Calculated properties

Compound & Space group & System & Method & Remark & Result \\
\hline
reaction Ru(Me-amd)2(CO)2* → Ru(Me-amd)2(CO)* + CO* on Ru(0001) precovered with 1.3 Me-amd per nm² & - & 1.59 nm² cell, Me-amd: N,N'-dimethylacetamidinate & optB88-vdW//rev-vdW-DF2 & the same calculation in rev-vdW-DF2 missed its lab check on clean surfaces' barriers; the search may have missed a lower arrangement of the layer & activation energy (E_a) relative to the adsorbed reactant state 0.23 eV; transition-state energy referenced to the vapor-phase reactant -4.16 eV \\
isolated Al(ads) at step B (triangular microfacet) of Hf(0001) & - & - & r²SCAN+rVV10 & the slab's magnetism may be an artefact & step-foot site energy referenced to the terrace -0.813 eV \\
H-terminated Si(111) (one H per surface Si atom) & - & recoil ejection of SiH from the surface, SiH as a whole, 10.3 eV at 50° off the outward normal, random open azimuth, 3 Si-Si bonds to substrate, Si 1.50 Å below the highest atom, lateral cell 1.15 nm², T 0 K, one MD run & r²SCAN molecular dynamics & - & increase in potential energy at t = 9.97 fs 2.05 eV; increase in potential energy at t = 21.55 fs 4.52 eV; increase in potential energy at t = 34.84 fs 5.49 eV; increase in potential energy at t = 53.13 fs 6.00 eV; increase in potential energy at t = 72.89 fs 6.57 eV; increase in potential energy at t = 92.88 fs 6.93 eV \\
gaseous TiCl3(OMe) & - & name: trichloro(methoxo)titanium & G0W0@ωB97X-D3(BJ)//ωB97X-D3(BJ) & not checked against measurements & BE of occupied level 1 (levels counted from the highest, degeneracies grouped) 11.4 eV; BE of occupied level 2 (levels counted from the highest, degeneracies grouped) 11.5 eV; BE of occupied level 3 (levels counted from the highest, degeneracies grouped) 12.4 eV; BE of occupied level 4 (levels counted from the highest, degeneracies grouped) 12.4 eV; BE of occupied level 5 (levels counted from the highest, degeneracies grouped) 12.8 eV; BE of occupied level 6 (levels counted from the highest, degeneracies grouped) 13.1 eV \\
Si0.5Ge0.5(100) with Si–OH and Ge–H on every dimer, alternating between the two sides of the row & - & etch step (*GeH)(*Si)2Si(OH) + HF(g) + H2O(g) → (*GeH)(*Si)2SiF + H2O(g) + H2O(g) (HF replacing OH, with H2O as the proton's relay), Si site with initial bond lengths Si–O 1.66 Å, Si–Si 2.35 and 2.36 Å, Si–Ge 2.47 Å, cleavage of the 1.66 Å bond, 1.22 nm² surface cell & rev-vdW-DF2//r²SCAN+rVV10 & not checked against measurements; one random arrangement of the alloy & total binding energy of the two coadsorbed reactants relative to the free molecules and surface (negative if bound) -1.29 eV; ΔE (separated reactants → separated products) -0.37 eV; energy change on forming the adsorbed products from the separated reactants -1.20 eV; ΔE_des for removal of both gas-phase products 0.83 eV \\
a-InGaZnO (In:Ga:Zn = 2:1:1) & - & O atom (bonded to 2 In and 1 Ga; 3.21 Å from the defect) at interstitial H (charge -1; as H on metal; nearest metals In at 1.8 Å, In at 2.7 Å, Zn at 2.8 Å, Zn at 2.9 Å and Zn at 3.5 Å) & HSE06 on r²SCAN geometries & such values missed their lab check; a learned potential made the glass; usually not the lowest form at this charge & nuclear quadrupole coupling constant C_Q of ¹⁷O 5.70 MHz \\
a-InGaZnO (In:Ga:Zn = 1:4:1) & - & In atom (bonded to 5 O; to 6 O without the defect; 2.70 Å from the defect) at an O vacancy (charge 0; the missing O was bonded to 3 In and 1 Ga; nearest metals Ga at 1.6 Å, In at 1.8 Å, In at 2.6 Å, In at 2.7 Å and Ga at 3.2 Å) & LAK on r²SCAN geometries & such values missed their lab check, which had only other elements; a learned potential made the glass; the sign means little, as η is near 1 & quadrupole coupling constant C_Q of ¹¹⁵In -129 MHz \\
the gas-phase dissociative ionization e⁻ + BCl2(Me-amd) → BCl(Me-amd)⁺ + Cl + 2 e⁻ & - & Me-amd: N,N'-dimethylacetamidinato & CCSD(T)//ωB97X-D3(BJ) & not checked against measurements & 0 K thermochemical limit for the reaction 9.91 eV \\
TaI5* + Al* → TaI4* + AlI* on Al-terminated Al3Ta(110) with an Al precoverage of 17.2 per nm² & - & simulation cell of 1.4 nm² in the surface plane & harmonic transition-state theory on r²SCAN+rVV10//rev-vdW-DF2 & the same calculation in rev-vdW-DF2 missed its lab check on clean surfaces' barriers; the surface itself rearranges; close to its periodic image, so may depend on the cell's size; the barrier may be too low, as DFT didn't follow the whole path; a lower minimum lies just before the saddle; DFT didn't follow the whole path; may be too fast, as any rise to the separated fragments isn't counted & log10 k_fwd (s⁻¹ per site, unit coverages) at 200 °C 10.7; log10 k_fwd (s⁻¹ per site, unit coverages) at 300 °C 11.0; log10 k_fwd (s⁻¹ per site, unit coverages) at 400 °C 11.3 \\
the reaction CCCH2CHC(O)O* + O* → CCCH2CC(O)O* + OH* on Ir(100) & - & - & rev-vdW-DF2 & not checked against measurements & energy of reaction with all species adsorbed separately -0.25 eV \\
amorphous Ga-Zn oxide (Ga:Zn = 1:5) & - & O atom (bonded to 1 Ga and 3 Zn at 1.84 to 2.04 Å), defect-free, quenched sample 5 & LAK on r²SCAN geometries & such values missed their lab check; a learned potential made the glass & nuclear quadrupole coupling constant C_Q of ¹⁷O 2.91 MHz \\
zinc-blende aluminium phosphide & - & point defect Zr_Al, defect charge of +1 & r²SCAN + T-matrix & not checked against measurements; the defect's scattering is probably a little low; a charged defect's resonance can depend on the cell's size & first (lowest) phonon-scattering resonance frequency, from phase shifts, whether sharp or broad 2.6 THz \\
Ga3AlP4 & No. 215 & point defect Mn_Ga, atomically ordered alloy, growth limit most favourable to defect formation, manganese and gallium chemical potentials of -1.01 and -0.84 eV, respectively, measured from the elements & r²SCAN with HSE06 band edges & not checked against measurements & energy of formation for net charge +1 with the electron chemical potential at the VBM 0.91 eV; energy of formation for net charge 0 with the electron chemical potential at the VBM 1.15 eV; energy of formation for net charge -1 with the electron chemical potential at the VBM 1.82 eV; defect formation energy with E_F halfway between the VBM and CBM 0.68 eV \\
alpha-tungsten monoboride & - & - & RPBE + Boltzmann transport & the same calculation in r2SCAN missed its lab check & EMFP at 295 K, ∥ a (ρλ product / phonon-limited resistivity) 6.11 nm; EMFP at 295 K, ∥ c (ρλ product / phonon-limited resistivity) 6.79 nm; current-weighted electron mean free path along the a axis at 295 K 6.69 nm; current-weighted electron mean free path along the c axis at 295 K 7.15 nm \\
β-gallium(III) oxide & No. 12 & (Mg_Ga–Mg_Ga) defect complex, charge 0, spin 1, on the Ga site with 4 O at a mean 1.84 Å and the Ga site with 6 O at a mean 2.00 Å, about C1 symmetry, nucleus: O with 3 Ga at 1.86 to 2.00 Å, 2.48 Å from the atom with the most spin & hybrid DFT (HSE06) & - & N_p↑ − N_p↓ in the atom's PAW sphere 0.134 electrons \\
atomic H adsorbed on Al/Cu-terminated θ-CuAl2(101) & - & - & r²SCAN+rVV10//rev-vdW-DF2 & the same calculation in rev-vdW-DF2 missed its lab check & formation energy with H2(g) as the reference state -0.41 eV \\